When a C atom (in C12H33N4Ti; bonded to 3 H and N; one of 4 alike) of reacted Ti(NEtMe)4 (turned into C12H33N4Ti (with H from the slab, on O)) on α-cristobalite SiO2(101) with 4.9 single silanols per nm² (coverage 0.61 per nm²) is calculated with r²SCAN+rVV10 (remark: other products may be lower), the shortest bond length C-H is 1.09 Å, the longest bond length C-H is 1.10 Å, the bond length C-N is 1.45 Å and the height above the adsorbate-free surface's top heavy atom is 4.5 Å.